Calculated properties

a-InGaZnO4 (cooling rate 270 K/ps), Zn atom (bonded to 5 O; to 4 O without the defect; 2.57 Å from the defect) at interstitial H (charge +1; as a hydroxyl; nearest metals Ga at 2.3 Å, Zn at 2.5 Å, Zn at 2.6 Å, Ga at 2.6 Å and Zn at 2.8 Å) by HSE06 on r2SCAN geometries (remark: such values missed their lab check; a learned potential made the glass; includes a lasting rearrangement of the glass) → quadrupole coupling C_Q of ⁶⁷Zn -31.9 MHz